compound	system	theory	remark	result
amorphous 10:1:1 indium-gallium-zinc oxide	O atom (bonded to 2 In and 1 Zn; to 3 In and 1 Zn without the defect; 2.72 Å from the defect) at an O vacancy (charge +2; the missing O was bonded to 3 In; nearest metals In at 2.4 Å, In at 2.6 Å, In at 2.9 Å, In at 2.9 Å and Zn at 3.2 Å)	HSE06 on r2SCAN geometries	such values missed their lab check; a learned potential made the glass	C_Q(¹⁷O) 5.57 MHz
reaction SiCl3N(CH3)2* → SiCl2N(CH3)2* + Cl* on Si-terminated ZrSi2(021) (axes c < a < b)	-	r2SCAN+rVV10//rev-vdW-DF2	the same calculation in rev-vdW-DF2 missed its lab check	activation energy from the adsorbed reactant 0.51 eV; TS energy vs. gas-phase reactant -0.18 eV